DFT results

Formula, Space group, Theory, Result
thallium plutonium zirconium sulfide (Tl3Pu2ZrS6), #12, r2SCAN+rVV10, volume per atom 26 Å^3/atom
hafnium nickel arsenide (Hf3Ni4As4), #6, r2SCAN, second-order elastic constant C11 225 GPa; second-order elastic constant C12 102 GPa; second-order elastic constant C13 101 GPa; second-order elastic constant C22 234 GPa; second-order elastic constant C23 114 GPa; second-order elastic constant C33 266 GPa
K2CuAsCl6, #5, r2SCAN+rVV10, As 4p orbital occupancy per atom 2.2; Cl 3p orbital occupancy per atom 5.5; occupied Cl 3p band center relative to the valence band maximum -3.84 eV
palladium telluride (Pd7Te), #225, r2SCAN, average Bader charge of Pd -0.07 e; average Bader charge of Te 0.46 e